Calculated properties

isolated neutral Sn–Sb diatomic system, putative electronic ground state / scalar-relativistic r2SCAN / E_HOMO at R = 1.4 Å: -4.17 eV / E_HOMO at R = 1.5 Å: -4.53 eV / E_HOMO at R = 1.6 Å: -4.86 eV / E_HOMO at R = 1.8 Å: -5.44 eV / E_HOMO at R = 2 Å: -5.89 eV / E_HOMO at R = 2.2 Å: -5.76 eV